Computed values

With HSE06 (relaxed in HSE06), we obtain for F on O's site in amorphous In-Zn oxide (In:Zn = 1:3) (mean over sites) (remark: a learned potential made the glass; not checked against measurements; some sites trap no further electrons; some of its traps are shallow in r2SCAN, and may ionise in a larger cell) a transition level ε(+/-) measured down from the CBM of -1.30 eV.
Calculations on Ru on Ba's site in tetragonal BaTiO3 (space group P4mm) with DD-RSH-CAM (remark: the perfect host is probably unstable at 0 K; less sure for a partly filled d or f shell; a charge may not be stable) yield a transition level ε(-/2-) measured down from the CBM of 0.13 eV.
Calculations on O_i in a-In-Ga-O (In:Ga = 1:1) (where the defect of charge 0 is a peroxide species, first O coordinated to Ga at 1.91 Å and In at 2.38 Å, second to In at 2.12 and 2.13 Å) with DD-PBE0 (remark: a learned potential made the glass; not checked against measurements, and a related check on crystals missed; one site in one model) yield a transition level ε(0/2-) measured down from the CBM of 1.10 eV and a transition level ε(0/2-) measured from the VBM of 2.39 eV.
With DD-PBE0, we obtain for O-site F in amorphous In-Zn mixed oxide ([In]:[Zn] = 1:1) (site: O, original bonds: O–Zn 1.87 Å, O–Zn 1.95 Å, O–In 2.03 Å) (remark: a learned potential made the glass; not checked against measurements; one site in one model; one of its charges may have a lower form) a transition level ε(+/-) measured down from the CBM of -0.19 eV.
Calculations on an O vacancy in amorphous In2O3 (in cells of 150 atoms) (mean over 4 sites with 4 In around the O site) with HSE06 hybrid DFT (remark: a learned potential made the glass; not checked against measurements; the RPA puts such levels lower in energy; leaves out sites that trap nothing; some of its traps are shallow in r2SCAN, and may ionise in a larger cell) yield an ε(+2/0) below the CBM, with both charge states at the same site of -0.84 eV.
Calculations on an O vacancy holding one H in amorphous In-W-Zn oxide (In:W:Zn = 3:1:2) (mean over sites) with r2SCAN meta-GGA (remark: a learned potential made the glass; not checked against measurements; the RPA puts such levels lower in energy; single trapped electrons weren't searched, and may be lower in hybrids; at some sites another trap is over 1 eV lower) yield a transition level ε(+/-) measured down from the CBM of -0.36 eV and a CTL (+1/-1) depth from the CBM, including any downhill hop at each charge of -0.52 eV.
Calculations on Bi on the Si site in tetragonal GeSi₃ (space group P4̄m2) (ordered alloy, Wyckoff position 2g with 2 Si and 2 Ge neighbors at an average distance of 2.38 Å) with DD-RSH-CAM (remark: spin-orbit coupling matters here, and is left out; a less sure level; may be too deep; this method missed its lab check) yield a transition level ε(+/0) measured down from the CBM of 0.14 eV.
With HSE06 (relaxed in HSE06), we obtain for H_i in a-In-Si-O (In:Si = 5:1) (155-atom supercell, sample 6) (remark: a learned potential made the glass; not checked against measurements; the RPA puts such levels lower in energy) a level depth EC − ε(+1/-1) with each charge at its own most stable site (charge -1 limited to the hydride form) of -1.09 eV and an EC − ε(+1/-1) with each charge state at its lowest-energy site of -0.52 eV.
Calculations on interstitial H in amorphous In-Sn-Zn oxide (In:Sn:Zn = 1:1:1) (mean over sites) with HISS (remark: a learned potential made the glass; not checked against measurements; some of its traps are shallow in r2SCAN, and may ionise in a larger cell) yield a transition level ε(+/-) measured down from the CBM of -0.53 eV and a CTL (+1/-1) depth from the CBM, including any downhill hop at each charge of -0.56 eV.
With DD-PBE0, we obtain for substitutional F at the O site in amorphous InGaZnO₄ quenched at 3 K/ps (on the oxygen site formerly bound to zinc at 1.96 Å, gallium at 2.02 Å and indium at 2.19 and 2.26 Å) (remark: a learned potential made the glass; not checked against measurements; one site in one model; one of its charges may have a lower form) a transition level ε(+/-) measured down from the CBM of -0.27 eV.
Calculations on a single O₂ molecule in an interstitial position in amorphous 1:1 Ga-Zn oxide (adjacent to a void, where the 0 charge state is a spin-triplet O₂ molecule with one O coordinated to Zn at 2.33 Å and the other to no cation) with HSE06 hybrid DFT (remark: a learned potential made the glass; not checked against measurements, and a related check on crystals missed; one site in one model; includes a lasting rearrangement of the glass) yield a transition level ε(0/2-) measured down from the CBM of 1.11 eV and a transition level ε(-/2-) measured down from the CBM of 0.82 eV.
Calculations on O-site F in amorphous Ga-Zn mixed oxide ([Ga]:[Zn] = 5:1) (O site, originally CN = 3 with r(O–Ga) = 1.85, 1.86, 1.96 Å) with DD-PBE0 (remark: a learned potential made the glass; not checked against measurements; one site in one model; one of its charges may have a lower form; may include the glass's own relaxation; includes a lasting rearrangement of the glass) yield a transition level ε(+/-) measured down from the CBM of 0.19 eV.
Calculations on O_i in a-In-Zn-O (In:Zn = 2:1) (at a site where it rests at charge 0 as a peroxide ion, with O bonded to In at 2.16 Å, In at 2.36 Å, In at 2.43 Å, In at 2.57 Å, and O bonded to In at 2.20 Å, In at 2.31 Å) with HSE06 hybrid DFT (remark: a learned potential made the glass; not checked against measurements, and a related check on crystals missed; a single hole may be bound too weakly; one site in one model; a lower form of another sort isn't counted) yield a transition level ε(-/2-) measured down from the CBM of 1.06 eV and a transition level ε(-/2-) measured from the VBM of 0.83 eV.
Calculations on In on the Sb site in antimonselite (antimony selenide) (4c site, 5-fold coordinated by selenium, average site–Se distance 2.84 Å) with HSE06 hybrid DFT (remark: a charge may not be stable; a lower state may be missing) yield a transition level ε(0/2-) measured down from the CBM of 0.20 eV.
Calculations on interstitial O in amorphous In-Ga-Zn-O with an In:Ga:Zn atomic ratio of 5:1:3 (where the defect of charge 0 is a peroxide species, first O coordinated to Zn at 1.97 Å and In at 2.35 Å, second to In at 2.11 and 2.16 Å) with DD-PBE0 (remark: a learned potential made the glass; not checked against measurements, and a related check on crystals missed; one site in one model) yield a transition level ε(0/2-) measured down from the CBM of 1.02 eV.
With DD-PBE0, we obtain for a single O₂ molecule in an interstitial position in amorphous 1:5 In-Ga oxide (next to a void, where at charge 0 it settles as molecular O₂ in the triplet state, both O atoms lacking bonds to metal cations) (remark: a learned potential made the glass; not checked against measurements, and a related check on crystals missed; one site in one model) a transition level ε(0/2-) measured down from the CBM of 1.41 eV, a transition level ε(0/-) measured down from the CBM of 1.69 eV and a transition level ε(-/2-) measured down from the CBM of 1.13 eV.